Within DFT-r2SCAN, orthorhombic CaHfO3 (space group Pnma) (gap: HSE06, wavelength: 257, thickness: 500) is found to have a calculated E_P at the smallest direct gap of 0.59 eV.